Calculations on Pd2Cd3 (P-3m1) with DFT-PBEsol yield a bulk modulus B0 of 102 GPa. Calculations on W2Co2TiHf (Imm2) with hybrid DFT (HSE06) yield a bulk modulus B0 of 220 GPa. With PET-OMat-S (machine-learned potential), we obtain for NaAuS (Cmcm) a bulk modulus B0 of 21 GPa. Calculations on Mn4CdMgTe6 (P3m1) with DFT-PBEsol (remark: not the ground state) yield a bulk modulus B0 of 39 GPa. Calculations on CdSn3S4 (P4/mmm) with DFT-PBEsol yield a bulk modulus B0 of 63 GPa. With PET-MAD-S 1.6+D3(BJ) (machine-learned potential), we obtain for Al2SSe2 (Imm2) a bulk modulus B0 of 37 GPa. With SevenNet-0+D3(BJ) (machine-learned potential), we obtain for RbAlSbH (P3m1) a bulk modulus B0 of 28 GPa. Calculations on FePd2Cu (P4/mmm) with MACE-MPA-0 (machine-learned potential) yield a bulk modulus B0 of 159 GPa.